We ran r2SCAN on YNi12B6 (Cmc21) and found that its nearest neighbours (Ni–B) is 1.97 Å and its nearest neighbours (Y–B) is 2.96 Å.
We ran r2SCAN on MnPt6Au (P4/mmm) and found that its nearest neighbours (Mn–Pt) is 2.75 Å, its nearest neighbours (Pt–Pt) is 2.75 Å and its nearest neighbours (Pt–Au) is 2.78 Å.
We ran r2SCAN on Na4Ce3YS8 (R-3m) and found that its nearest neighbours (Y–S) is 2.78 Å, its nearest neighbours (Ce–S) is 2.85 Å and its nearest neighbours (Na–S) is 2.94 Å.
When C7H7N5S (C2/c) is calculated with r²SCAN+rVV10, the nearest neighbours (H–N) is 1.02 Å, the nearest neighbours (C–H) is 1.08 Å, the nearest neighbours (C–N) is 1.32 Å, the nearest neighbours (C–C) is 1.38 Å and the nearest neighbours (C–S) is 1.67 Å.
We ran r²SCAN+U+rVV10 on Cr2O2BrF (Pmm2) and found that its nearest neighbours (Cr–F) is 1.97 Å, its nearest neighbours (Cr–O) is 1.98 Å and its nearest neighbours (Cr–Br) is 2.44 Å.
We ran r²SCAN+rVV10 on K2U3SnS8 (R3m) and found that its nearest neighbours (Sn–S) is 2.63 Å, its nearest neighbours (U–S) is 2.63 Å and its nearest neighbours (K–S) is 3.02 Å.
When Cs2NaGaP2 (Ibam) is calculated with r²SCAN+rVV10, the nearest neighbours (Ga–P) is 2.45 Å, the nearest neighbours (Na–P) is 2.89 Å and the nearest neighbours (Cs–P) is 3.46 Å.
When PuV4N4 (I4/m) is calculated with r2SCAN, the nearest neighbours (V–N) is 1.97 Å and the nearest neighbours (Pu–N) is 2.49 Å.
When Bi2NiTcO6 (P21/c) is calculated with r²SCAN+U, the nearest neighbours (Tc–O) is 2.02 Å, the nearest neighbours (Ni–O) is 2.08 Å and the nearest neighbours (Bi–O) is 2.25 Å.
When ordered Cs0.5Rb0.5VCl4 (R-3) is calculated with r²SCAN+U+rVV10, the nearest neighbours (V–Cl) is 2.23 Å, the nearest neighbours (Rb–Cl) is 3.30 Å and the nearest neighbours (Cs–Cl) is 3.53 Å.
We ran r²SCAN+rVV10 on SrBiAuTe3 (P21/m) and found that its nearest neighbours (Au–Au) is 2.86 Å, its nearest neighbours (Au–Te) is 2.89 Å, its nearest neighbours (Bi–Te) is 3.09 Å and its nearest neighbours (Sr–Te) is 3.36 Å.
We ran r2SCAN on PbO2 (I41/amd) and found that its nearest neighbours (Pb–O) is 2.17 Å.